When BeCdGe2Sb4 (I-4) is calculated with HSE, the theoretical smallest direct gap is 0.589 eV and the hole mass (harmonic mean over directions) is 0.100 m_e.

We ran GGA-PBEsol on Sc2AuIn (P4/mmm) (at 1 GPa) and found that its lowest optical phonon at the zone centre (negative if imaginary) is 76.92 cm⁻¹.